Calculated properties

We ran r2SCAN+rVV10 on Y5GaTe4 (I4/m) and found that its spectral width of the hyperbolic region is 0.00 eV, its chroma is 6, its L* colour parameter is 64, its a* is -1, its b* is 5 and its minimum ħω_p over polarizations is 3.33 eV.